{"formula": "surface reaction Mo(NH3)P(PF3)3(ads) → MoP(PF3)3(ads) + NH3(ads) on Mo/N-terminated β-Mo2N(001)", "xc": "rev-vdW-DF2", "Mo–N distance in the transition state, breaking bond [Å]": 2.75, "magnitude of the imaginary frequency at the transition state in the rigid-slab approximation [cm-1]": 198, "transition-state net Bader charge of the adsorbate [e]": -1.12, "ZPE correction to the forward barrier [eV]": -0.06}